First-principles data

| Compound | Symmetry | Method | Result |
|---|---|---|---|
| UCoSb₂ (0 0 1) surface | P4/nmm | RPBE | RPBE-calculated adsorption energy E_ads for OH -1.40 eV |
| HO-Si-NH-Si-OH dimer structure | - | DFT (PBE) | energy cost of strain and steric crowding -0.36 eV per dimer |